formula & space group & system & experimental value & method & result \\
\hline
ordered Mg₀.₅Zn₀.₅O & P6₃mc & - & Mg0.5Zn0.5O (alloy): band gap 4.5 eV (film, metastable solid solution) & HSE06 hybrid DFT & computed width of the largest electronic gap close to EF 3.444 eV; computed energy of the lowest unoccupied state relative to the highest occupied state 3.444 eV \\
Pb1 S2 Sn1 & P4/mmm & - & - & r2SCAN meta-GGA & average volume per atom 25.7 A^3/atom \\
8H-carborundum & - & In_Si defect (site 3 of 4), 12.5% In & - & r2SCAN meta-GGA & lattice constant a 3.111 angstrom; c-axis length 20.93 angstrom; avg. dopant–NN distance (4 neighbors) 2.175 angstrom; relative change in volume per atom 6.096 % \\
(112̄0)-oriented ordered Cd₀.₈Hg₀.₂Se surface & R3m & 4.3 Å film & - & DFT (PBEsol) & computed min. direct gap 1.694 eV \\